[r2SCAN meta-GGA] Ba2Cd(HPO4)2(H2PO4)2 [P2_1/c, monoclinic], (100) slab, top layer HO (out of HO2), then H, half a layer of O, half a layer of O, P, O (out of HO2) and H: surface energy = 0.5 J/m²
[r²SCAN+rVV10] AgNO2 [Imm2, orthorhombic], (100) slab, top layer AgNO2, then AgNO2: surface energy = 0.3 J/m²
[r2SCAN meta-GGA] V3AsTe3 [P6_3/m, hexagonal], (11-20) slab, top layer half a layer of As, then V: surface energy = 0.7 J/m²
[r2SCAN meta-GGA] SmRh3C [Pm-3m, cubic], (110) slab, top layer half a layer of Rh, then SmRhC: surface energy = 1.9 J/m²
[r2SCAN meta-GGA] La3Cr2N6 [I4/mmm, tetragonal], (101) slab, top layer CrN, then N: surface energy = 1.0 J/m²
[r²SCAN+rVV10] HgIn4Te3 [Pmn2_1, orthorhombic], (010) slab, top layer 2 In, then Hg: surface energy = 0.3 J/m²
[r2SCAN meta-GGA] BaPt3 [R-3m], (10-11) surface, ending in half a plane of Pt over Pt and Ba: surface energy = 1.4 J/m²
[r2SCAN meta-GGA] TiGe [Pnma, orthorhombic], (210) slab, top layer Ge, then Ti: surface energy = 1.1 J/m²